Computed values

compound; space group; system; theory; remark; result
Ni8Sn2Sb; Immm; -; r2SCAN; -; average DOS within approximately ±0.4 eV of the Fermi level 0.759 states/eV per atom
ZrCu4Al8; #71; -; PBEsol; -; average DOS within approximately ±0.4 eV of the Fermi level 0.342 states/eV per atom
Ba3Sr2Ca; #65; Ba_Sr^{0}, 24 atoms/cell; HSE06; -; average DOS within approximately ±0.4 eV of the Fermi level 1.257 states/eV per atom
Zr6MnSi2; #189; Bi_Si, x_Bi = 16.7%; r2SCAN; -; average DOS within approximately ±0.4 eV of the Fermi level 0.988 states/eV per atom
Ta2PdSe6; #12; -; rev-vdW-DF2; -; average DOS within approximately ±0.4 eV of the Fermi level 0.207 states/eV per atom
Sr2MgPd3Ge4; #115; Mg_Ge^{0} (site 1 of 3), 30 atoms/cell; HSE06; -; average DOS within approximately ±0.4 eV of the Fermi level 0.380 states/eV per atom
Mo3VSe8; #44; O_i^{0}, 24 atoms/cell; rVV10; -; average DOS within approximately ±0.4 eV of the Fermi level 0.138 states/eV per atom
NbSeS; Cm; -; rev-vdW-DF2; -; average DOS within approximately ±0.4 eV of the Fermi level 0.743 states/eV per atom
InAl5P4Sb2; #156; Se_Sb (next to 1 Al and 3 In), on 1 of 6 sublattice sites; PBEsol; -; average DOS within approximately ±0.4 eV of the Fermi level 0.187 states/eV per atom
Nb3Mo3Al2C4; #156; Al_i^{0}, 48 atoms/cell; r²SCAN-L; doubtful: the cells may differ in a second way, such as a distortion that only some of them made, so their differences needn't come from the stated change; average DOS within approximately ±0.4 eV of the Fermi level 0.539 states/eV per atom
K2Ni4Te3Se; Amm2; -; r2SCAN; -; average DOS within approximately ±0.4 eV of the Fermi level 0.851 states/eV per atom
NbRuFePt; #47; Nb_Ru^{0}, 32 atoms/cell; r²SCAN+rVV10; -; "average DOS within approximately ±0.4 eV of the Fermi level 0.628 states/eV per atom; spin polarization ratio near the Fermi energy -28.57 %; cell spin magnetic moment 19.88 Bohr magnetons; maximum spin magnetic moment on a single atom 2.862 Bohr magnetons"